DFT results

Sc3RuGa2Al2Zn (space group Amm2) by HSE06 => density of states within about 0.4 eV of the Fermi energy 0.526 states/eV per atom, G_Hill 52.35 GPa, E_VRH 133.7 GPa, ω_max(Γ) of the simulation cell 357.1 1/cm, energy relative to the composition-weighted average of Sc3RuGa2Al3 and Sc3RuGa2Zn3 in their P-62m forms 0.936 meV atom⁻¹, ν_H 0.277
ZnAl4As4Se (space group R3m) by MACE-MPA-0+D3(BJ) (machine-learned potential) => E_f -0.47 eV atom⁻¹